Calculations on ZrMoSe₄ (P6̄m2, hexagonal) with rev-vdW-DF2 yield a formation energy per atom of -0.9 eV/atom.
Calculations on ScTiN₂ (Pmmn, orthorhombic) with r2SCAN meta-GGA (remark: doubtful: it includes the strain energy of another functional's geometry) yield a formation energy per atom of -2.1 eV/atom.
Calculations on MgSc2PbO6 (Imm2) with DFT (PBEsol) yield a formation energy per atom of -2.5 eV/atom.
Calculations on TaSiC₂ (R3m, rhombohedral) with SCAN (remark: doubtful: it includes the strain energy of another functional's geometry) yield a formation energy per atom of 0.0 eV/atom.
With PET-OMat-S (machine-learned potential), we obtain for NiMo₂ (Fm3̄m, cubic) a formation energy per atom of 0.7 eV/atom.
With PET-OMat-S (machine-learned potential), we obtain for CuCo₂AuSn₂ (P3̄m1, trigonal) a formation energy per atom of 0.1 eV/atom.
Calculations on FeTeSe (Pmn2₁, orthorhombic) with PET-OMat-S (machine-learned potential) yield a formation energy per atom of -0.2 eV/atom.
Calculations on VNbO₄ (I4̄m2, tetragonal) with r2SCAN meta-GGA (remark: doubtful: it includes the strain energy of another functional's geometry) yield a formation energy per atom of -2.8 eV/atom.
Calculations on HfNiGe₂Si₂ (C2, monoclinic) with DFT-LDA (remark: doubtful: it includes the strain energy of another functional's geometry) yield a formation energy per atom of -0.1 eV/atom.
Calculations on TiRhCoAl (Pmmm, orthorhombic) with DFT (PBEsol) yield a formation energy per atom of -0.7 eV/atom.
With r2SCAN+rVV10, we obtain for GeSiCSn (P3m1, trigonal) (remark: doubtful: it includes the strain energy of another functional's geometry) a formation energy per atom of 0.4 eV/atom.
With DFT (PBEsol), we obtain for MgNbO₃ (Pm3̄m, cubic) a formation energy per atom of -2.3 eV/atom.
With DFT (PBEsol), we obtain for NiTi₂ (Fm3̄m, cubic) a formation energy per atom of 0.1 eV/atom. Experimentally, NiTi2 (Fd-3m) has a formation enthalpy of -0.289 eV/atom (298 K).
Calculations on MnP-type NiSi (Pnma, orthorhombic) with DFT-LDA (remark: doubtful: it includes the strain energy of another functional's geometry) yield a formation energy per atom of -0.6 eV/atom. Experimentally, NiSi (Pnma) has a formation enthalpy of -89.6 kJ/mol, or -0.464 eV/atom (298 K).
Calculations on YSc₂Al₂N₅ (R3m, rhombohedral) with RPBE (remark: doubtful: it includes the strain energy of another functional's geometry) yield a formation energy per atom of -1.3 eV/atom.
With DFT-LDA, we obtain for BaSrHfTiO₆ (F4̄3m, cubic) a formation energy per atom of -3.6 eV/atom.
With DFT (PBE), we obtain for NbVCN (Pmm2, orthorhombic) a formation energy per atom of -0.6 eV/atom.
With MACE-MPA-0 (machine-learned potential), we obtain for Ta3Nb3Si4 (Amm2) a formation energy per atom of -0.6 eV/atom.
Calculations on Nb₂CN (Imma, orthorhombic) with DFT (PBEsol) yield a formation energy per atom of -0.9 eV/atom.
With DFT (PBE), we obtain for Ta2Mo3Co3 (Amm2) a formation energy per atom of 0.2 eV/atom.
With MACE-MPA-0+D3(BJ) (machine-learned potential), we obtain for In4SeS3 (P-6m2) a formation energy per atom of -0.6 eV/atom.
With DFT-LDA, we obtain for SrGeTeO₆ (P312, trigonal) (remark: doubtful: it includes the strain energy of another functional's geometry) a formation energy per atom of -2.2 eV/atom.
Calculations on Sr₂HfRuO₆ (P4/mbm, tetragonal) with DFT-LDA yield a formation energy per atom of -3.0 eV/atom.
Calculations on Gd6Ag23Ge (Fm-3m) with PBE+U yield a formation energy per atom of -0.2 eV/atom.